Computed values

- Th3Ir3Sn2Ge (space group Amm2), (011) surface plane: PET-MAD adsorption energy of whole N2 by a learned potential, which relaxed the structures -0.32 eV